Simulation summary

1. Mn at the Σ9 (114)[1-10] symmetric tilt grain boundary in bcc Mo, 1.19 solute atoms per nm²: r2SCAN (remark: this method missed its lab check) segregation energy at the most stable site, relative to the most stable site in bulk Mo (negative = bound) -0.61 eV